First-principles data

Ge$_{2}$ZrSnS$_{2}$Se$_{6}$ (P1) was studied in DFT-LDA (remark: doubtful: it includes the strain energy of another functional's geometry), where its energy of mixing ΔE$_{mix}$ (reference states: GeSnSSe$_{3}$ and GeZrSSe$_{3}$, both in space group Cm) equals 18.64 meV atom⁻¹.

Within PET-OMat-S (machine-learned potential), Mg$_{5}$Rh$_{6}$Te (Cmmm) is found to have a lowest q = 0 optical phonon frequency ν$_{opt}$ (minus sign if imaginary) of 94.48 1/cm.

a (010)-oriented ordered Mg$_{0.5}$Cd$_{0.5}$S$_{0.5}$Se$_{0.5}$ surface (Cm) (8.3 Å slab) was studied in DFT (PBEsol), where its ionization potential (IP) equals 6.18 eV.

a (11-20)-oriented B$_{5}$P$_{2}$AsSb$_{2}$ surface (R3m) (6.9 Å slab) was studied in HSE06 hybrid DFT, where its E$_{vac}$ − E$_{CBM}$ equals 4.50 eV.